Simulation summary

Within r²SCAN+rVV10, Cl4Fr5H [Immm] is found to have a formation energy relative to the convex hull of 45 meV atom⁻¹, a mass density of 4.95 g/cm³ and a formation enthalpy with spin-orbit coupling of -1.815 eV/atom. Within r2SCAN meta-GGA, Ge2PSc6Te3 [C2/m] is found to have an Im ε_inter at ħω = 3 eV of 11 and an Im ε_inter at ħω = 5 eV of 8.3.